Relaxed structures from a DFT study of these cases:
- a 2-atom Sb cluster on α-cristobalite SiO2(101) with 2.4 OSiMe3 and 2.4 OH per nm²
- a single Sb adatom on α-cristobalite SiO2(101) with 2.4 OSiMe3 and 2.4 OH per nm²
- a 3-atom Sb cluster on α-cristobalite SiO2(101) with 2.4 OSiMe3 and 2.4 OH per nm²
- a 4-atom Sb cluster on α-cristobalite SiO2(101) with 2.4 OSiMe3 and 2.4 OH per nm²
- a 5-atom Sb cluster on α-cristobalite SiO2(101) with 2.4 OSiMe3 and 2.4 OH per nm²
- a 6-atom Sb cluster on α-cristobalite SiO2(101) with 2.4 OSiMe3 and 2.4 OH per nm²

They can include metastable forms and reference structures, such as a clean host or a free molecule. Learned potentials proposed many of the starting structures, and made any amorphous part.

A slab (C12H48O64Sb2Si36), relaxed in PBEsol with the first 40 atoms held:
162
Lattice="12.8567 0 0 -2.0524 12.6918 0 0 0 30.6" pbc="T T F"
H 7.08 2.814 2
H 3.353 5.987 2
H -0.375 9.16 2
H 8.755 12.333 2
H 1.73 0.184 2.474
H 10.859 3.357 2.474
H 7.132 6.53 2.474
H 3.405 9.703 2.474
O 5.86 1.102 3.332
O 2.133 4.275 3.332
O 11.262 7.448 3.332
O 7.535 10.621 3.332
Si 6.589 2.542 3.355
Si 2.862 5.715 3.355
Si -0.866 8.888 3.355
Si 8.264 12.061 3.355
Si 2.254 0.294 3.843
O 9.266 0.518 3.774
Si 11.383 3.467 3.843
O 5.539 3.691 3.774
Si 7.656 6.64 3.843
O 1.812 6.864 3.774
Si 3.929 9.813 3.843
O 10.942 10.037 3.774
O 0 2.816 3.898
O 9.129 5.989 3.898
O 5.402 9.162 3.898
O 1.675 12.335 3.898
Si 5.232 0.017 4.345
O 2.383 1.84 4.29
Si 1.505 3.19 4.345
O 11.512 5.013 4.29
Si 10.634 6.363 4.345
O 7.785 8.186 4.29
Si 6.907 9.536 4.345
O 4.058 11.358 4.29
O 7.806 2.577 4.414
O 4.078 5.75 4.414
O 0.351 8.923 4.414
O 9.48 12.096 4.414
Si 9.105 1.721 4.848
Si 1.65 8.069 4.85
O 10.417 2.671 4.884
Si 5.379 4.89 4.861
O 6.688 5.845 4.882
O 2.964 9.016 4.882
Si 10.78 11.234 4.866
O -0.768 12.192 4.881
O 5.294 0.631 5.849
O 10.681 6.987 5.845
O 1.515 3.795 5.864
O 6.948 10.148 5.856
O 8.868 1.125 6.333
O 1.411 7.494 6.342
O 5.177 4.3 6.359
O 10.585 10.644 6.365
Si 4.874 0.175 7.347
O 0.511 1.872 7.34
O 9.651 5.041 7.269
Si 10.281 6.535 7.35
O 5.928 8.197 7.279
O 2.157 11.39 7.253
Si 1.142 3.363 7.388
Si 6.545 9.693 7.361
O 11.104 0.572 7.642
O 3.65 6.944 7.628
O 7.385 3.778 7.742
Si 9.601 1.152 7.775
Si 5.866 4.328 7.83
Si 2.15 7.529 7.783
O -0.089 10.104 7.787
Si -1.605 10.67 7.85
O 3.76 1.195 7.933
O 9.159 7.54 7.947
O 0.041 4.361 8.049
O 5.418 10.689 7.976
O 6.148 0.216 8.347
Si 12.545 0.878 8.328
O 2.452 3.431 8.34
Si 8.88 4.06 8.311
O 11.576 6.605 8.318
Si 5.102 7.232 8.292
Si 1.407 10.427 8.33
O 9.685 2.654 8.39
O 2.224 9.025 8.418
O 7.817 9.758 8.36
O 5.9 5.831 8.452
O -1.551 12.175 8.461
O 8.762 0.212 8.782
O 5.031 3.37 8.833
O 1.329 6.58 8.796
O 10.392 9.726 8.847
Si 3.662 2.501 8.894
Si -0.05 5.735 8.918
Si 9.034 8.841 8.917
Si 5.347 12.03 8.897
O 12.402 1.476 9.837
O 8.897 4.643 9.829
O 4.98 7.86 9.79
O 1.434 11.067 9.828
H 12.007 2.361 9.918
H 4.615 8.759 9.862
H 1.113 11.98 9.928
H 8.474 5.503 9.996
O 3.396 1.987 10.399
O 8.767 8.343 10.42
O -0.268 5.432 10.492
O 5.172 11.629 10.451
H 0.235 8.565 10.583
H 7.671 2.095 10.84
H 11.366 8.282 10.925
H 5.968 1.646 11.109
C -0.475 8.187 11.336
H 9.933 0.21 11.418
C 6.982 1.589 11.536
H 0.97 3.653 11.519
H 2.43 6.698 11.476
H 4.057 4.786 11.629
H 6.431 9.855 11.615
H 7.18 5.929 11.777
Si -0.021 6.447 11.816
Si 5.46 12.524 11.849
H 0.733 1.955 11.991
Si 3.134 2.485 11.977
H 5.767 8.25 11.981
Si 8.233 8.166 11.989
H 8.923 5.732 12.125
C 1.327 2.86 12.194
H 5.3 3.652 12.213
H -0.396 8.857 12.208
C 6.57 8.958 12.236
C 4.243 3.947 12.318
C 8.034 6.344 12.342
C 1.771 6.454 12.325
C 7.281 12.529 12.263
H 6.999 2.16 12.481
H 7.662 11.539 12.552
H 2.091 5.492 12.749
H 3.066 0.135 12.785
H 9.692 9.992 12.845
H 3.426 11.549 12.891
H 10.72 5.797 12.984
H 9.499 0.521 13.116
H 4.66 0.869 13.102
C 3.578 1.062 13.09
H 1.92 7.229 13.095
C 9.475 8.952 13.14
H 1.131 3.176 13.233
C 11.798 5.751 13.202
H 10.426 8.402 13.169
C 4.472 11.7 13.197
H 4.095 4.32 13.345
H 6.462 9.248 13.294
H 12.065 4.696 13.373
H 7.798 6.208 13.412
H 4.896 10.714 13.439
H 3.266 1.287 14.123
H -0.875 6.303 14.139
H 4.48 12.309 14.116
H 9.062 8.97 14.162
Sb 9.297 2.995 15.381
Sb 6.86 3.382 15.662

A slab (C12H48O64Sb2Si36), relaxed in rev-vdW-DF2 with the first 40 atoms held:
162
Lattice="12.8567 0 0 -2.0524 12.6918 0 0 0 30.6" pbc="T T F"
H 7.08 2.814 2
H 3.353 5.987 2
H -0.375 9.16 2
H 8.755 12.333 2
H 1.73 0.184 2.474
H 10.859 3.357 2.474
H 7.132 6.53 2.474
H 3.405 9.703 2.474
O 5.86 1.102 3.332
O 2.133 4.275 3.332
O 11.262 7.448 3.332
O 7.535 10.621 3.332
Si 6.589 2.542 3.355
Si 2.862 5.715 3.355
Si -0.866 8.888 3.355
Si 8.264 12.061 3.355
Si 2.254 0.294 3.843
O 9.266 0.518 3.774
Si 11.383 3.467 3.843
O 5.539 3.691 3.774
Si 7.656 6.64 3.843
O 1.812 6.864 3.774
Si 3.929 9.813 3.843
O 10.942 10.037 3.774
O 0 2.816 3.898
O 9.129 5.989 3.898
O 5.402 9.162 3.898
O 1.675 12.335 3.898
Si 5.232 0.017 4.345
O 2.383 1.84 4.29
Si 1.505 3.19 4.345
O 11.512 5.013 4.29
Si 10.634 6.363 4.345
O 7.785 8.186 4.29
Si 6.907 9.536 4.345
O 4.058 11.358 4.29
O 7.806 2.577 4.414
O 4.078 5.75 4.414
O 0.351 8.923 4.414
O 9.48 12.096 4.414
Si 9.104 1.718 4.852
O 10.418 2.671 4.893
Si 5.378 4.887 4.867
O 6.689 5.846 4.893
Si 1.649 8.065 4.857
O 2.965 9.016 4.893
Si 10.779 11.231 4.874
O -0.766 12.192 4.892
O 5.287 0.641 5.847
O 10.678 7.006 5.84
O 1.518 3.809 5.863
O 6.936 10.158 5.858
O 8.863 1.106 6.331
O 1.408 7.473 6.347
O 5.176 4.28 6.361
O 10.582 10.625 6.371
O 9.603 5.07 7.248
Si 4.83 0.202 7.341
O 0.478 1.89 7.33
Si 10.238 6.567 7.34
O 5.869 8.224 7.281
O 2.109 11.412 7.262
Si 1.108 3.388 7.382
Si 6.494 9.723 7.362
O 11.098 0.527 7.657
O 3.632 6.888 7.667
Si 9.602 1.141 7.773
O 7.381 3.728 7.771
Si 5.868 4.312 7.835
Si 2.14 7.511 7.795
O -0.105 10.056 7.827
O 3.705 1.24 7.885
O 9.106 7.585 7.908
Si -1.615 10.655 7.864
O -0.011 4.396 8.005
O 5.362 10.733 7.954
Si 12.546 0.868 8.325
Si 8.887 4.051 8.3
O 11.517 6.637 8.336
Si 5.096 7.214 8.299
Si 1.401 10.413 8.341
O 6.093 0.263 8.36
O 9.728 2.66 8.354
O 2.397 3.466 8.37
O 5.943 5.832 8.425
O 2.253 9.024 8.398
O 7.751 9.789 8.388
O -1.519 12.177 8.442
O 8.726 0.24 8.787
O 4.994 3.39 8.843
O 1.28 6.602 8.816
Si 3.618 2.52 8.886
Si -0.102 5.75 8.911
Si 8.977 8.861 8.919
O 10.339 9.752 8.867
Si 5.298 12.067 8.892
O 12.407 1.464 9.84
O 8.933 4.639 9.821
O 4.996 7.819 9.813
H 11.975 2.329 9.943
H 4.56 8.681 9.923
O 1.443 11.039 9.85
H 8.452 5.462 10.008
H 1.087 11.934 9.986
O 3.366 1.972 10.387
O 8.704 8.322 10.411
O -0.323 5.412 10.479
O 5.128 11.683 10.454
H 0.075 8.546 10.584
H 7.736 2.167 10.72
H 11.207 8.249 10.893
H 6.026 1.752 10.971
H 9.947 0.264 11.294
H 3.885 4.931 11.299
C -0.646 8.166 11.325
C 7.027 1.701 11.422
H 6.328 9.852 11.415
H 0.887 3.595 11.469
H 6.884 5.989 11.497
H 2.28 6.745 11.615
Si -0.18 6.427 11.822
Si 5.478 12.632 11.809
Si 3.144 2.617 11.925
H 5.242 3.929 11.86
Si 8.067 8.126 11.945
C 4.184 4.172 12.039
H 0.785 1.932 12.086
H 8.515 5.63 12.147
C 1.319 2.889 12.191
C 7.662 6.319 12.205
H 5.618 8.411 12.165
H -0.591 8.84 12.195
C 6.485 9.085 12.183
C 7.318 12.611 12.166
H 7.03 2.315 12.336
C 1.586 6.5 12.433
H 7.692 11.619 12.454
H 10.528 5.605 12.777
H 3.304 0.353 12.945
H 1.92 5.568 12.904
H 3.445 11.741 12.922
H 9.585 0.611 12.999
H 4.106 4.633 13.037
H 9.627 9.772 12.963
C 11.571 5.659 13.12
C 3.719 1.349 13.169
H 4.812 1.265 13.204
H 1.135 3.274 13.206
H 7.23 6.207 13.213
H 1.665 7.304 13.183
H 10.225 8.121 13.236
C 9.321 8.739 13.191
H 6.511 9.583 13.163
C 4.493 11.892 13.216
H 11.907 4.633 13.33
H 4.899 10.917 13.512
H 11.595 6.224 14.065
H 4.512 12.549 14.1
H 3.371 1.633 14.175
H 8.861 8.739 14.192
Sb 9.125 3.101 15.315
Sb 6.676 3.522 15.59

A slab (C12H48O64Sb2Si36), relaxed in PBEsol with the first 40 atoms held:
162
Lattice="12.8567 0 0 -2.0524 12.6918 0 0 0 30.6" pbc="T T F"
H 7.08 2.814 2
H 3.353 5.987 2
H -0.375 9.16 2
H 8.755 12.333 2
H 1.73 0.184 2.474
H 10.859 3.357 2.474
H 7.132 6.53 2.474
H 3.405 9.703 2.474
O 5.86 1.102 3.332
O 2.133 4.275 3.332
O 11.262 7.448 3.332
O 7.535 10.621 3.332
Si 6.589 2.542 3.355
Si 2.862 5.715 3.355
Si -0.866 8.888 3.355
Si 8.264 12.061 3.355
Si 2.254 0.294 3.843
O 9.266 0.518 3.774
Si 11.383 3.467 3.843
O 5.539 3.691 3.774
Si 7.656 6.64 3.843
O 1.812 6.864 3.774
Si 3.929 9.813 3.843
O 10.942 10.037 3.774
O 0 2.816 3.898
O 9.129 5.989 3.898
O 5.402 9.162 3.898
O 1.675 12.335 3.898
Si 5.232 0.017 4.345
O 2.383 1.84 4.29
Si 1.505 3.19 4.345
O 11.512 5.013 4.29
Si 10.634 6.363 4.345
O 7.785 8.186 4.29
Si 6.907 9.536 4.345
O 4.058 11.358 4.29
O 7.806 2.577 4.414
O 4.078 5.75 4.414
O 0.351 8.923 4.414
O 9.48 12.096 4.414
Si 9.105 1.72 4.849
Si 1.651 8.069 4.849
O 10.416 2.671 4.884
Si 5.379 4.89 4.861
O 6.688 5.846 4.882
O 2.964 9.017 4.882
Si 10.781 11.234 4.866
O -0.768 12.193 4.881
O 5.296 0.637 5.847
O 10.681 6.99 5.843
O 1.51 3.796 5.865
O 6.95 10.151 5.855
O 8.869 1.122 6.332
O 1.415 7.495 6.342
O 5.181 4.299 6.359
O 10.589 10.643 6.365
O 2.155 11.397 7.243
Si 4.874 0.181 7.343
O 0.502 1.882 7.348
O 9.652 5.05 7.272
Si 10.282 6.543 7.349
O 5.929 8.204 7.279
Si 1.14 3.371 7.391
Si 6.546 9.7 7.36
O 11.104 0.563 7.644
O 3.654 6.946 7.631
O 7.391 3.779 7.747
Si 9.604 1.151 7.775
Si 5.872 4.329 7.83
Si 2.156 7.535 7.781
O -0.085 10.105 7.794
O 3.76 1.2 7.93
O 9.159 7.548 7.944
Si -1.601 10.672 7.85
O 5.421 10.698 7.973
O 0.046 4.372 8.062
O 6.147 0.222 8.346
Si 12.543 0.878 8.331
O 2.454 3.435 8.338
Si 8.888 4.059 8.311
O 11.577 6.616 8.316
Si 5.108 7.234 8.292
Si 1.413 10.433 8.326
O 9.699 2.656 8.379
O 5.909 5.834 8.447
O 2.236 9.034 8.41
O 7.817 9.765 8.36
O -1.544 12.18 8.455
O 8.758 0.223 8.789
O 5.034 3.374 8.832
O 1.332 6.594 8.797
O 10.392 9.733 8.848
Si 3.664 2.506 8.891
Si -0.047 5.751 8.924
Si 9.034 8.847 8.916
Si 5.346 12.037 8.896
O 12.396 1.467 9.843
O 8.914 4.632 9.832
O 4.994 7.858 9.792
O 1.451 11.077 9.821
H 12.005 2.353 9.927
H 4.619 8.752 9.87
H 1.143 11.995 9.921
H 8.475 5.479 10.018
O 3.4 1.989 10.396
O 8.765 8.35 10.419
O 5.164 11.629 10.448
O -0.266 5.468 10.5
H 0.21 8.613 10.544
H 7.658 2.077 10.889
H 11.35 8.313 10.909
H 5.95 1.642 11.143
C -0.486 8.235 11.31
H 9.9 0.177 11.489
H 0.977 3.704 11.475
H 2.439 6.773 11.451
H 6.405 9.816 11.545
C 6.96 1.571 11.575
H 4.047 4.827 11.558
H 7.186 5.921 11.692
Si -0.011 6.506 11.807
Si 5.421 12.496 11.867
H 0.744 2.009 11.962
Si 3.14 2.535 11.96
Si 8.219 8.157 11.98
H 5.308 3.708 12.133
H 8.909 5.728 12.142
H 5.75 8.249 12.061
C 1.333 2.919 12.161
H -0.407 8.916 12.173
C 6.564 8.969 12.229
C 4.254 4.002 12.257
C 8.005 6.333 12.307
C 1.784 6.53 12.303
C 7.233 12.493 12.323
H 6.972 2.133 12.524
H 7.606 11.499 12.61
H 2.113 5.574 12.734
H 3.036 0.214 12.839
H 3.339 11.559 12.835
H 9.703 9.948 12.853
H 10.751 5.853 13.015
H 4.645 0.928 13.135
C 3.566 1.14 13.117
H 1.927 7.312 13.068
C 9.467 8.911 13.145
H 9.437 0.479 13.181
H 1.127 3.242 13.196
C 11.832 5.832 13.217
H 10.409 8.346 13.178
C 4.385 11.65 13.163
H 4.128 4.391 13.281
H 6.495 9.342 13.264
H -0.74 4.787 13.42
H 7.702 6.194 13.36
H 4.763 10.636 13.361
H 3.256 1.404 14.142
H -0.836 6.417 14.133
H 4.4 12.211 14.112
H 9.046 8.934 14.164
Sb 12.589 0.028 14.403
Sb 12.295 0.642 16.792

A slab (C12H48O64Sb2Si36), relaxed in rev-vdW-DF2 with the first 40 atoms held:
162
Lattice="12.8567 0 0 -2.0524 12.6918 0 0 0 30.6" pbc="T T F"
H 7.08 2.814 2
H 3.353 5.987 2
H -0.375 9.16 2
H 8.755 12.333 2
H 1.73 0.184 2.474
H 10.859 3.357 2.474
H 7.132 6.53 2.474
H 3.405 9.703 2.474
O 5.86 1.102 3.332
O 2.133 4.275 3.332
O 11.262 7.448 3.332
O 7.535 10.621 3.332
Si 6.589 2.542 3.355
Si 2.862 5.715 3.355
Si -0.866 8.888 3.355
Si 8.264 12.061 3.355
Si 2.254 0.294 3.843
O 9.266 0.518 3.774
Si 11.383 3.467 3.843
O 5.539 3.691 3.774
Si 7.656 6.64 3.843
O 1.812 6.864 3.774
Si 3.929 9.813 3.843
O 10.942 10.037 3.774
O 0 2.816 3.898
O 9.129 5.989 3.898
O 5.402 9.162 3.898
O 1.675 12.335 3.898
Si 5.232 0.017 4.345
O 2.383 1.84 4.29
Si 1.505 3.19 4.345
O 11.512 5.013 4.29
Si 10.634 6.363 4.345
O 7.785 8.186 4.29
Si 6.907 9.536 4.345
O 4.058 11.358 4.29
O 7.806 2.577 4.414
O 4.078 5.75 4.414
O 0.351 8.923 4.414
O 9.48 12.096 4.414
Si 9.104 1.718 4.851
O 10.418 2.671 4.893
Si 5.379 4.888 4.865
O 6.689 5.847 4.892
Si 1.648 8.065 4.859
O 2.965 9.015 4.893
Si 10.779 11.23 4.875
O -0.767 12.192 4.892
O 5.277 0.641 5.847
O 10.672 7.016 5.839
O 1.533 3.806 5.862
O 6.935 10.158 5.859
O 8.866 1.1 6.327
O 1.407 7.472 6.348
O 5.185 4.278 6.358
O 10.586 10.619 6.372
O 9.617 5.064 7.224
Si 4.831 0.198 7.343
O 0.492 1.883 7.322
Si 10.242 6.564 7.339
O 5.862 8.223 7.273
O 2.114 11.405 7.271
Si 1.123 3.38 7.38
Si 6.493 9.719 7.363
O 11.108 0.52 7.649
O 3.63 6.88 7.666
Si 9.613 1.135 7.765
O 7.397 3.736 7.773
Si 5.881 4.311 7.829
Si 2.138 7.505 7.798
O -0.102 10.048 7.836
O 3.704 1.224 7.904
O 9.109 7.564 7.938
Si -1.614 10.646 7.866
O 0 4.391 7.989
O 5.368 10.731 7.966
O 6.105 0.269 8.347
Si 12.556 0.865 8.316
O 9.746 2.656 8.336
Si 8.911 4.049 8.285
O 11.526 6.63 8.329
Si 5.094 7.211 8.293
Si 1.404 10.406 8.35
O 2.406 3.454 8.377
O 5.945 5.832 8.421
O 2.255 9.016 8.402
O 7.751 9.775 8.388
O -1.518 12.17 8.44
O 8.738 0.237 8.783
O 5.011 3.379 8.827
O 1.281 6.596 8.823
Si 3.634 2.515 8.894
Si -0.098 5.737 8.905
Si 8.975 8.853 8.936
O 10.338 9.743 8.869
Si 5.304 12.075 8.892
O 12.422 1.464 9.831
O 8.99 4.64 9.803
O 4.997 7.82 9.806
H 12.019 2.344 9.939
H 4.542 8.672 9.915
O 1.447 11.024 9.862
H 8.485 5.443 10.008
H 1.15 11.941 9.999
O 3.41 1.991 10.409
O 8.7 8.349 10.443
O -0.329 5.365 10.461
O 5.119 11.718 10.458
H 7.792 2.18 10.695
H -0.092 8.507 10.702
H 6.07 1.841 10.985
H 11.045 8.119 10.963
H 3.788 5.056 11.081
H 6.747 5.968 11.122
H 9.937 0.282 11.303
H 6.288 9.837 11.349
C 7.077 1.752 11.415
H 0.94 3.659 11.438
C -0.811 8.058 11.407
H 5.226 4.154 11.618
H 2.155 6.819 11.73
C 4.17 4.361 11.845
Si -0.28 6.324 11.85
Si 5.473 12.668 11.811
Si 3.212 2.753 11.903
Si 7.939 8.03 11.904
H 8.222 5.515 12.043
C 7.398 6.239 11.967
H 0.877 2 12.075
C 1.382 2.971 12.171
H 5.53 8.501 12.236
C 6.44 9.115 12.161
C 7.311 12.612 12.171
H 7.122 2.378 12.322
H -0.801 8.681 12.316
Sb -1.66 11.657 12.254
H 7.672 11.605 12.423
C 1.46 6.492 12.52
H 10.435 5.361 12.672
H 4.131 4.88 12.815
H 6.786 6.119 12.876
H 3.401 11.847 12.893
H 9.602 0.58 13.022
H 1.852 5.572 12.969
H 3.555 0.618 13.142
C 11.46 5.441 13.062
H 6.553 9.674 13.101
H 5.002 1.645 13.25
C 3.906 1.653 13.242
H 1.177 3.353 13.183
H 11.831 4.418 13.228
C 4.452 11.948 13.2
H 1.455 7.274 13.297
H 10.018 7.721 13.29
C 9.119 8.346 13.318
H 9.436 9.398 13.369
H 4.815 10.95 13.479
H 11.421 5.95 14.037
H 4.485 12.585 14.098
H 3.562 2.018 14.223
H 8.581 8.124 14.255
Sb -1.29 11.995 14.709

A slab (C12H48O64Sb3Si36, net moment 1 μB), relaxed in r2SCAN+rVV10 with the first 40 atoms held:
163
Lattice="12.8567 0 0 -2.0524 12.6918 0 0 0 30.6" pbc="T T F"
H 7.08 2.814 2
H 3.353 5.987 2
H -0.375 9.16 2
H 8.755 12.333 2
H 1.73 0.184 2.474
H 10.859 3.357 2.474
H 7.132 6.53 2.474
H 3.405 9.703 2.474
O 5.86 1.102 3.332
O 2.133 4.275 3.332
O 11.262 7.448 3.332
O 7.535 10.621 3.332
Si 6.589 2.542 3.355
Si 2.862 5.715 3.355
Si -0.866 8.888 3.355
Si 8.264 12.061 3.355
Si 2.254 0.294 3.843
O 9.266 0.518 3.774
Si 11.383 3.467 3.843
O 5.539 3.691 3.774
Si 7.656 6.64 3.843
O 1.812 6.864 3.774
Si 3.929 9.813 3.843
O 10.942 10.037 3.774
O 0 2.816 3.898
O 9.129 5.989 3.898
O 5.402 9.162 3.898
O 1.675 12.335 3.898
Si 5.232 0.017 4.345
O 2.383 1.84 4.29
Si 1.505 3.19 4.345
O 11.512 5.013 4.29
Si 10.634 6.363 4.345
O 7.785 8.186 4.29
Si 6.907 9.536 4.345
O 4.058 11.358 4.29
O 7.806 2.577 4.414
O 4.078 5.75 4.414
O 0.351 8.923 4.414
O 9.48 12.096 4.414
Si 9.104 1.723 4.834
Si 5.377 4.892 4.847
Si 1.648 8.068 4.841
O 10.411 2.672 4.867
O 6.681 5.845 4.866
O 2.957 9.016 4.866
Si 10.778 11.235 4.856
O -0.774 12.19 4.866
O 5.278 0.63 5.839
O 1.526 3.802 5.849
O 10.68 7.004 5.827
O 6.928 10.157 5.844
O 8.884 1.123 6.31
O 5.183 4.294 6.334
O 1.429 7.484 6.326
O 10.59 10.639 6.346
O 9.625 5.066 7.214
Si 4.851 0.188 7.33
O 0.518 1.88 7.31
Si 10.26 6.551 7.317
O 5.882 8.23 7.264
Si 6.511 9.717 7.342
O 2.136 11.406 7.264
Si 1.139 3.37 7.359
O 11.114 0.585 7.635
Si 9.616 1.164 7.744
O 7.388 3.772 7.718
O 3.64 6.932 7.66
Si 5.875 4.325 7.794
Si 2.142 7.519 7.772
O -0.101 10.096 7.784
Si -1.612 10.664 7.829
O 3.746 1.219 7.896
O 9.146 7.562 7.901
O 0.031 4.371 7.985
O 5.407 10.724 7.96
O 6.133 0.246 8.307
Si 12.563 0.88 8.293
O 9.698 2.673 8.326
O 2.437 3.442 8.317
Si 8.886 4.067 8.253
O 11.548 6.596 8.284
Si 5.107 7.225 8.269
O 7.788 9.767 8.323
Si 1.396 10.415 8.314
O 5.923 5.836 8.382
O 2.215 9.021 8.377
O -1.548 12.174 8.411
O 8.753 0.239 8.733
O 5.021 3.384 8.782
O 1.291 6.585 8.765
O 10.357 9.739 8.81
Si 3.655 2.521 8.85
Si -0.075 5.728 8.865
Si 9.004 8.854 8.87
Si 5.335 12.076 8.853
O 12.448 1.479 9.796
O 8.919 4.676 9.755
O 5.039 7.824 9.776
O 1.422 11.033 9.815
H 12.071 2.357 9.911
H 8.432 5.486 9.93
H 4.644 8.693 9.902
H 1.047 11.908 9.956
O 3.407 2.02 10.356
O -0.303 5.384 10.419
O 8.708 8.345 10.357
O 5.162 11.731 10.413
H 0 8.481 10.48
H 7.787 2.186 10.639
H 11.151 8.152 10.791
H 6.088 1.806 10.932
H 3.826 5.021 11.117
H 9.977 0.296 11.25
C -0.708 8.102 11.223
H 6.367 9.887 11.325
C 7.091 1.743 11.357
H 0.915 3.585 11.436
H 6.823 6.051 11.36
H 5.227 4.083 11.638
H 2.215 6.835 11.633
Si 5.521 12.676 11.747
Si -0.218 6.388 11.754
Si 3.207 2.717 11.858
C 4.181 4.305 11.863
Si 8.054 8.13 11.864
H 8.42 5.636 12.03
H 0.897 1.938 12.067
C 7.59 6.341 12.086
H 5.633 8.508 12.138
H -0.681 8.793 12.07
C 6.516 9.147 12.111
C 7.35 12.638 12.11
C 1.385 2.912 12.155
H 7.121 2.367 12.254
C 1.522 6.49 12.404
H 7.715 11.647 12.38
H 10.489 5.564 12.667
H 4.146 4.8 12.837
H 1.888 5.542 12.794
H 3.466 11.899 12.836
H 9.621 0.619 12.945
H 9.656 9.686 12.906
H 3.494 0.534 12.959
C 11.519 5.62 13.023
C 3.876 1.543 13.131
H 4.963 1.5 13.13
H 7.136 6.227 13.075
H 10.197 8.023 13.144
C 9.319 8.667 13.118
H 6.58 9.678 13.063
C 4.514 11.958 13.135
H 1.194 3.295 13.16
H 11.85 4.6 13.236
H 1.548 7.217 13.222
H 4.844 10.947 13.376
H 11.529 6.18 13.961
H 4.572 12.561 14.044
H 3.55 1.845 14.13
H 8.871 8.667 14.116
Sb 1.015 10.285 14.313
Sb -1.265 11.725 14.509
Sb -0.911 9.248 15.9

A slab (C12H48O64Sb3Si36, net moment 1 μB), relaxed in r2SCAN+rVV10 with the first 40 atoms held:
163
Lattice="12.8567 0 0 -2.0524 12.6918 0 0 0 30.6" pbc="T T F"
H 7.08 2.814 2
H 3.353 5.987 2
H -0.375 9.16 2
H 8.755 12.333 2
H 1.73 0.184 2.474
H 10.859 3.357 2.474
H 7.132 6.53 2.474
H 3.405 9.703 2.474
O 5.86 1.102 3.332
O 2.133 4.275 3.332
O 11.262 7.448 3.332
O 7.535 10.621 3.332
Si 6.589 2.542 3.355
Si 2.862 5.715 3.355
Si -0.866 8.888 3.355
Si 8.264 12.061 3.355
Si 2.254 0.294 3.843
O 9.266 0.518 3.774
Si 11.383 3.467 3.843
O 5.539 3.691 3.774
Si 7.656 6.64 3.843
O 1.812 6.864 3.774
Si 3.929 9.813 3.843
O 10.942 10.037 3.774
O 0 2.816 3.898
O 9.129 5.989 3.898
O 5.402 9.162 3.898
O 1.675 12.335 3.898
Si 5.232 0.017 4.345
O 2.383 1.84 4.29
Si 1.505 3.19 4.345
O 11.512 5.013 4.29
Si 10.634 6.363 4.345
O 7.785 8.186 4.29
Si 6.907 9.536 4.345
O 4.058 11.358 4.29
O 7.806 2.577 4.414
O 4.078 5.75 4.414
O 0.351 8.923 4.414
O 9.48 12.096 4.414
Si 9.103 1.723 4.834
Si 5.377 4.892 4.848
Si 1.649 8.069 4.84
O 10.411 2.671 4.866
O 6.681 5.845 4.866
O 2.957 9.016 4.866
Si 10.778 11.235 4.854
O -0.774 12.19 4.866
O 5.28 0.636 5.835
O 1.525 3.804 5.848
O 10.674 6.998 5.83
O 6.932 10.152 5.846
O 8.878 1.123 6.308
O 5.185 4.296 6.336
O 1.433 7.486 6.326
O 10.586 10.64 6.345
O 9.608 5.072 7.23
O 2.123 11.413 7.243
Si 4.84 0.193 7.322
O 0.49 1.892 7.299
Si 10.248 6.556 7.322
O 5.879 8.23 7.268
Si 6.509 9.717 7.344
Si 1.123 3.377 7.355
O 11.099 0.574 7.637
Si 9.603 1.161 7.745
O 7.376 3.768 7.743
O 3.636 6.939 7.675
Si 5.865 4.326 7.803
Si 2.139 7.529 7.775
O -0.107 10.099 7.783
Si -1.616 10.67 7.827
O 3.735 1.226 7.88
O 9.139 7.575 7.899
O 5.399 10.727 7.95
O 0.022 4.389 7.971
O 6.116 0.242 8.306
Si 12.55 0.884 8.286
O 9.695 2.672 8.323
O 2.414 3.439 8.322
Si 8.878 4.064 8.267
O 11.535 6.607 8.29
Si 5.106 7.23 8.28
O 7.777 9.768 8.337
Si 1.39 10.426 8.304
O 5.917 5.837 8.39
O 2.213 9.034 8.371
O -1.55 12.185 8.401
O 8.733 0.243 8.733
Si 3.636 2.519 8.847
O 4.997 3.39 8.787
O 1.281 6.601 8.766
O 10.351 9.752 8.811
Si -0.082 5.74 8.859
Si 9.002 8.862 8.877
Si 5.319 12.073 8.85
O 12.435 1.485 9.787
O 8.922 4.659 9.775
O 5.05 7.831 9.787
O 1.423 11.058 9.798
H 12.055 2.362 9.898
H 4.659 8.7 9.917
H 1.068 11.943 9.928
H 8.411 5.45 9.97
O 3.381 1.998 10.345
O -0.303 5.387 10.411
O 8.728 8.352 10.368
O 5.142 11.718 10.408
H 0.031 8.48 10.539
H 7.653 2.174 10.579
H 11.173 8.185 10.833
H 5.974 1.752 10.919
H 9.909 0.441 11.232
H 3.805 4.962 11.164
C 6.988 1.726 11.322
H 6.776 6.091 11.271
C -0.691 8.102 11.27
H 6.392 9.899 11.281
H 0.888 3.575 11.42
H 5.195 4.024 11.715
H 2.206 6.775 11.69
Si 5.476 12.682 11.735
Si -0.231 6.369 11.762
Si 3.159 2.659 11.86
C 4.142 4.241 11.914
Si 8.048 8.129 11.863
H 0.83 1.92 12.026
H 8.312 5.617 12.045
C 7.509 6.354 12.042
C 9.361 0.017 12.076
C 1.336 2.882 12.133
H -0.646 8.772 12.132
C 6.548 9.201 12.103
H 7.02 2.368 12.208
H 5.648 8.591 12.196
H 7.724 11.722 12.286
C 1.494 6.443 12.451
H 10.454 5.514 12.574
H 1.84 5.492 12.849
H 3.361 0.445 12.936
H 9.56 0.65 12.947
H 4.08 4.729 12.889
H 3.469 11.822 12.882
C 11.468 5.561 12.975
H 6.989 6.256 13.001
H 9.657 9.618 12.997
H 6.657 9.783 13.019
C 3.778 1.44 13.116
H 4.863 1.357 13.116
H 1.143 3.256 13.143
H 11.802 4.535 13.151
H 10.176 7.939 13.16
C 9.307 8.593 13.152
C 4.517 11.956 13.153
H 1.52 7.176 13.263
H 4.911 10.98 13.435
H 11.433 6.074 13.939
H 4.558 12.603 14.034
H 3.467 1.747 14.119
H 8.842 8.546 14.141
Sb 9.19 3.249 15.068
Sb 6.524 3.611 15.202
Sb 8.366 5.578 16.179
